{"compound": "Ga2ScLaO6", "space_group": "I-42m", "method": "DFT (PBEsol)", "average volume per atom [Å^3/atom]": 10.9}